{"formula": "CdAs2O6", "sg": "P-31m", "case": "(10-11) surface", "xc": "band alignment in G0W0 (on r2SCAN's bands)", "ionisation energy by G0W0 [eV]": 9.84, "electron affinity by G0W0 at the most stable face [eV]": 4.94}
{"formula": "antiperovskite Ni₃InN", "xc": "r2SCAN+rVV10", "volume [Å³/atom]": 11.2}
{"formula": "RbIr₂Ge₂(001) surface", "sg": "I4/mmm, #139", "xc": "r²SCAN", "surface energy [J/m2]": 0.37}
{"formula": "InAs with 47% GaAs, doped with 10^20.11 cm⁻³ Zn, grown at 900 °C with anion share 0.65 and 10^−1 bar of hydrogen, annealed at 400 °C", "xc": "HSE (33% exact exchange) defect energies in mass action", "log10 of the holes per cm³": 19.99, "supersaturation [eV]": -0.00548}
{"formula": "Cs₆Gd₄O₉", "sg": "P-3, #147", "xc": "a learned potential, harmonic, on a structure that the potential relaxed and DFT didn't", "lowest optical phonon at Γ (negative if imaginary) by a learned potential [cm⁻¹]": 3, "highest phonon at Γ without the LO shift by a learned potential [cm⁻¹]": 489, "lowest phonon among the waves that double the cell (negative if imaginary) by a learned potential [cm⁻¹]": -10, "most imaginary phonon (negative, or 0 if there is none) by a learned potential [cm⁻¹]": -10, "top of the phonon spectrum by a learned potential [cm⁻¹]": 492}
{"formula": "SrPd2P2", "sg": "P4/nmm", "xc": "r²SCAN", "density [g/cm³]": 6.63, "cohesive energy [eV/atom]": 4.20, "states at Fermi level [per eV per atom]": 0.512}
{"formula": "SnSe grown at 250 °C (anion share 1) with Tl at a doping level of 10^18.44 cm⁻³", "xc": "VASP (PBEsol with hybrid band edges)", "log10 of the holes per cm³": 18.44}
{"formula": "Tl3GaS3", "sg": "Cmc21", "xc": "optB86b-vdW", "formation energy [eV/atom]": -0.52}
{"formula": "RbSnBr₂Cl", "sg": "Pnma, #62", "xc": "HSE", "theoretical least direct gap [eV]": 3.66}
{"formula": "Ba2ThO4", "sg": "Pbam", "xc": "GGA-PBEsol", "net magnetic moment [μB/atom]": 0.00}
{"formula": "cation-first Al₄AsSb₃/GaIn₃As₄ interface with GaIn₃As₄ under +0.8% strain", "xc": "VASP (LAK)", "remark": "positive if it keeps its carrier in the second material", "valence band offset [eV]": -0.103, "conduction band offset [eV]": 0.741}
{"formula": "boron-doped silicon with a dopant concentration of 10^20.31 cm⁻³, grown at 750 °C under a hydrogen partial pressure of 10^0 bar and subsequently annealed at 500 °C", "xc": "Our DFT code (r2SCAN)", "remark": "an upper limit", "log10 of the compensating charge per cm³": 12}
{"formula": "La₂PtIn", "sg": "Fm-3m, #225", "xc": "GGA-PBE", "net magnetic moment [μB/atom]": 0.00}
{"formula": "Nb₈AsSe", "sg": "P4/nmm, #129", "xc": "r²SCAN", "density [g/cm³]": 8.05, "energy above competing phases [meV/atom]": 71, "cohesive energy [eV/atom]": 6.00, "states at Fermi level [per eV per atom]": 0.82}
{"formula": "sinhalite (MgAlBO₄)", "case": "neutral vacant Mg site, Mg-rich", "xc": "r²SCAN", "formation energy [eV]": 10.49}
{"formula": "cation-first GaIn₃AsSb₃/InAs interface with InAs under +0% strain", "xc": "GGA-PBEsol", "size of the barrier's strain [%]": 3.50}